DFT results

Crystal & Space group & System & Theory & Remark & Principal ²⁹Si hyperfine value (smallest in size) [MHz] & Principal ²⁹Si hyperfine value (middle in size) [MHz] & Principal ²⁹Si hyperfine value (largest in size) [MHz] \\
\hline
4H-carborundum & P6$_{3}$mc & point defect Ag$_{Si}$, 4H polytype, charge +1, spin 1, on the hexagonal site of Si, about C1 symmetry, nucleus: Si with 4 C at 1.85 to 1.88 Å, 1.85 Å from the atom with the most spin & HSE & the isotropic part lacks core polarization & 10.3 & 10.6 & 11.0 \\